SnZn$_{2}$Ti$_{3}$ (space group P4/mmm) was studied in r²SCAN (remark: without LO-TO splitting), where its top zone-centre optical mode equals 237 1/cm.

Within r²SCAN+rVV10, CuRuHfSi$_{2}$ (space group I-4m2) is found to have an electronic density of states near the Fermi level (within about 0.2 eV) of 0.626 states/eV per atom.

Within HSE, Ta2CrMn2Co (space group C2/m) is found to have an electronic density of states near the Fermi level (within about 0.4 eV) of 0.646 states/eV per atom, a G$_{VRH}$ of 98.66 GPa, a Hill-averaged Young's modulus of 263.4 GPa, a maximum zone-centre phonon frequency ω$_{max}$ of the modelled cell of 355.0 1/cm, a Poisson's ratio (Voigt–Reuss–Hill average) of 0.335 and an aggregate compressional wave velocity V$_{P}$ of 5.620 km s⁻¹.

Within DFT-LDA, RuSr$_{2}$N$_{2}$ (space group I4/mmm) is found to have a c$_{44}$ of 33.21 GPa, a Poisson's ratio (Voigt–Reuss–Hill average) of 0.312, an aggregate compressional wave velocity V$_{P}$ of 4.869 km s⁻¹, a polycrystalline transverse sound velocity of 2.542 km s⁻¹ and a Debye temperature from elastic constants of 323.3 K.